amorphous SiO2 with 1.4 free OH per nm², etch step (*O)2SiF2 + HF(g) → (*O)SiF3 + *OH (HF breaking the Si-O back bond, with a neighbouring group of the surface as the proton's relay; once the site has reacted with 1 HF), at the Si that starts bonded to F at 1.58, F at 1.58, O at 1.59 and O at 1.61 Å, whose 1.61 Å bond breaks, 1.45 nm² cell / HSE06-D3(BJ)//r²SCAN+rVV10 (remark: one patch of a glass that a learned potential made; one site of one small amorphous model; the surface is metastable, as it has a lower form) / theoretical electronic gap of the starting thin slab model, counting surface states: 7.12 eV / slab valence band maximum (VBM) including surface states, relative to vacuum, before reaction: -9.14 eV / energy of the lowest unoccupied state of the initial slab, referenced to vacuum: -2.01 eV